{"formula": "conversion of H2O and InCl2(PH2)(H2O) to PH3 and InCl2(OH)(H2O) in an aqueous medium", "case": "undissociated species, c = 1 mol/L, pure H2O as implicit solvent only", "xc": "ωB97M-V/SMD//B3LYP-D4", "remark": "checked against only a few measurements", "Gibbs energy of reaction at 25 °C [kJ/mol]": 31.1, "electronic energy of reaction [kJ/mol]": 47.7}
{"formula": "reaction H2O + SiF3(OAs(OH)2) → As(OH)3 + SiF3(OH) in aqueous solution", "case": "undissociated species, c = 1 mol/L, pure H2O as implicit solvent only", "xc": "LC-ωPBE-D3(BJ)/SMD//B3LYP-D4", "remark": "checked against only a few measurements", "Gibbs energy of reaction at 25 °C [kJ/mol]": -3.2}
{"formula": "conversion of Si(CH3)(OSiH3)3 and HCl to SiCl(CH3)(OSiH3)2 and SiH3(OH) in an aqueous medium", "case": "undissociated species, c = 1 mol/L, pure H2O as implicit solvent only", "xc": "DLPNO-CCSD(T)/CBS//B3LYP-D4 plus ωB97M-V/SMD solvation", "remark": "checked against only a few measurements", "Gibbs energy of reaction at 25 °C [kJ/mol]": 9.9}
{"formula": "reaction HF + Sn(OH)3(OSnF(OH)2) → SnF2(OH)2 + Sn(OH)4 in aqueous solution", "case": "undissociated species, c = 1 mol/L, pure H2O as implicit solvent only", "xc": "ωB97M-V/SMD//B3LYP-D4", "remark": "checked against only a few measurements; the continuum hydrates HF too weakly", "Gibbs energy of reaction at 25 °C [kJ/mol]": -26.4, "electronic energy of reaction [kJ/mol]": -8.4}
{"formula": "the aqueous reaction Si(CH3)(OSiH3)3 + HF → CH4 + SiF(OSiH3)3", "case": "undissociated molecules at 1 mol/L in pure water, no explicit solvent", "xc": "DLPNO-CCSD(T)/CBS//B3LYP-D4 plus ωB97M-V/SMD solvation", "remark": "checked against only a few measurements; the continuum hydrates HF too weakly", "Gibbs energy of reaction at 25 °C [kJ/mol]": -130.6}
{"formula": "reaction of W(O)2(OH)(OW(O)2(OH)) with H2SO4 in water to give W(O)2(OH)(OS(O)2(OH)) and W(O)2(OH)2", "case": "undissociated species, c = 1 mol/L, pure H2O as implicit solvent only", "xc": "LC-ωPBE-D3(BJ)/SMD//B3LYP-D4", "remark": "checked against only a few measurements", "Gibbs energy of reaction at 25 °C [kJ/mol]": 26.7}
{"formula": "the aqueous reaction HF + SiF(OH)2(OSiF3) → SiF4 + SiF(OH)3", "case": "undissociated molecules at 1 mol/L in pure water, no explicit solvent", "xc": "ωB97M-V/C-PCM//B3LYP-D4", "remark": "checked against only a few measurements", "Gibbs energy of reaction at 25 °C [kJ/mol]": -12.6}
{"formula": "conversion of H2O and Ge(OH)3(NH2) to NH3 and Ge(OH)4 in an aqueous medium", "case": "undissociated species, c = 1 mol/L, pure H2O as implicit solvent only", "xc": "ωB97M-V/SMD//B3LYP-D4", "remark": "checked against only a few measurements", "Gibbs energy of reaction at 25 °C [kJ/mol]": -22.3, "electronic energy of reaction [kJ/mol]": -13.4}
{"formula": "aqueous reaction H11N5Si3 (SMILES N[Si]1(N)N[SiH2]N[SiH2]N1) + H3PO4 → Si(NH2)2(OP(O)(OH)2)(NHSiH2NHSiH2NH2)", "case": "undissociated species, c = 1 mol/L, pure H2O as implicit solvent only", "xc": "PBE0-D3(BJ)/SMD//B3LYP-D4", "remark": "checked against only a few measurements", "Gibbs energy of reaction at 25 °C [kJ/mol]": -72.6}
{"formula": "the aqueous reaction HF + H16GeSi9 (SMILES [SiH2]1[SiH]2[SiH2][SiH]3[SiH2][SiH]1[SiH2][GeH]([SiH2]2)[SiH2]3) → H17FGeSi9 (SMILES [F][GeH]1[SiH2][SiH]2[SiH2][SiH]([SiH3])[SiH2][SiH]([SiH2]2)[SiH2]1)", "case": "undissociated molecules at 1 mol/L in pure water, no explicit solvent", "xc": "LC-ωPBE-D3(BJ)/SMD//B3LYP-D4", "remark": "checked against only a few measurements; the continuum hydrates HF too weakly", "Gibbs energy of reaction at 25 °C [kJ/mol]": 21.3}
{"formula": "aqueous reaction CH3C(O)OOH + H8OSi4 (SMILES O[SiH]1[SiH2][SiH2][SiH2]1) → CH3COOH + H8O2Si4 (SMILES O[SiH]1O[SiH2][SiH2][SiH2]1)", "case": "undissociated species, c = 1 mol/L, pure H2O as implicit solvent only", "xc": "ωB97M-V/SMD//B3LYP-D4", "remark": "checked against only a few measurements", "Gibbs energy of reaction at 25 °C [kJ/mol]": -552.7, "electronic energy of reaction [kJ/mol]": -563.4}
{"formula": "conversion of Si(OH)(NH2)2(OSiH3) and H2O to Si(OH)2(NH2)2 and SiH3(OH) in an aqueous medium", "case": "undissociated species, c = 1 mol/L, pure H2O as implicit solvent only", "xc": "ωB97M-V/SMD//B3LYP-D4", "remark": "checked against only a few measurements", "Gibbs energy of reaction at 25 °C [kJ/mol]": 6.2, "electronic energy of reaction [kJ/mol]": 20.0}